DFT results

Crystal	Symmetry	Theory	Result	expt.
rhombohedral BiAlO3	R3c	HSE06	calculated band gap E_g 3.97 eV	-
monoclinic Cr(BF4)F	C2	r2SCAN+rVV10	mass density 3.27 g/cm^3; signed distance to the hull of all other phases (positive above) 26 meV atom⁻¹; atomisation energy per atom 4.99 eV per atom	-
trigonal CoAs2O6	P-31m	r2SCAN+U	formation energy from the elements -1.44 eV per atom	-
tetragonal LiAlS2	P43212	r²SCAN	net spin moment 0.00 μB/atom	-
monoclinic Mg5ZnAs4	C2	r2SCAN+rVV10	mass density 3.73 g/cm^3; signed distance to the hull of all other phases (positive above) 84 meV atom⁻¹; atomisation energy per atom 2.91 eV per atom	-
monoclinic SbPO4	P21/m	r2SCAN+rVV10	mass density 4.46 g/cm^3; signed distance to the hull of all other phases (positive above) -73 meV atom⁻¹; atomisation energy per atom 5.02 eV per atom	density = 4.45 g/cm³ (X-ray density)
orthorhombic LiNiPtGe	Pmmm	r²SCAN	formation energy from the elements -0.46 eV per atom	-
tetragonal CsICl	I4/mmm	HSE06	calculated E_g (direct) 3.17 eV	-
Ni3TeO6-type Mn2ScSbO6	-	r2SCAN+U	mass density 5.32 g/cm^3; signed distance to the hull of all other phases (positive above) 7 meV atom⁻¹	-
rhombohedral MgMnTc2O6	R3	r2SCAN+U	maximum local moment m_max 4.10 Bohr magnetons; net magnetization 0.54 T; energetic preference for ferromagnetism over the lowest-lying alternative ordering -157 meV per magnetic atom	-
orthorhombic BaLaRh4Si4	Cmmm	r²SCAN	formation energy from the elements -0.98 eV per atom	-
CdSnAs2	Pna21	GGA-PBE	volume 29.4 A^3/atom	-